Q: What does r2SCAN+rVV10 give for cubic perovskite SrMnO3(110)/cubic CeO2(110)?
A: The work of separation per unit area is 1.18 J m⁻², the shortest nearest-neighbour distance across the interface is 2.31 angstrom and the interface dipole barrier is 1.05 eV.

Task: estimate the r2SCAN+rVV10 result for rutile-type IrO2(110)/cubic NaBr(100) (remark: this method failed a lab check: work of separation).
Answer: work of separation per unit area 0.888 J m⁻²